First-principles data

Within r2SCAN shifted to the HSE06 gap, rhombohedral tetraaluminium tricarbide (#166) is found to have a refractive index at 589 nm (across c) of 2.66 and a refractive index at 589 nm (along c) of 2.88. Experimentally, Al4C3 (R-3m) has a refractive index of 2.7 (hexagonal, at 589 nm, in the basal plane) and a refractive index of 2.75 (hexagonal, at 589 nm, along c). Within r2SCAN+rVV10 shifted to the HSE06 gap, Fr2Ni3S4 (#69) is found to have a refractive index at 589 nm (along a) of 2.66, a refractive index at 589 nm (along b) of 2.65 and a refractive index at 589 nm (along c) of 2.44. SnP2N4 (Cmm2) was studied in r2SCAN shifted to the HSE06 gap, where its refractive index at 589 nm (along a) equals 2.28, its refractive index at 589 nm (along b) equals 2.32 and its refractive index at 589 nm (along c) equals 2.27. C21H14O2Se (#1) was studied in r2SCAN+rVV10 shifted to the HSE06 gap, where its refractive index at 589 nm (at 39° from c) equals 1.74, its refractive index at 589 nm (at 51° from c) equals 2.07 and its refractive index at 589 nm (at 42° from a) equals 2.17.